First-principles data

According to RPBE, the coincidence interface of RuAl(110) with N-terminated TiN(111) (periodic interface cell with 13:21 surface cells, 11.3° between the lattices, TiN strain 1.7% × -1.2%) (remark: not checked against measurements; an idealized interface) has a work of separation on the RuAl side of the interface, with the RuAl interfacial layer left behind of 3.84 J/m².